Simulation summary

LaPtSbO<sub>6</sub> (space group P312, trigonal)
functional: r2SCAN meta-GGA
remark: signs depend on the cell's orientation
ionic contribution to the clamped EO tensor element r<sub>22</sub>: -0.20 pm/V
ionic contribution to the clamped EO tensor element r<sub>41</sub>: 0.37 pm/V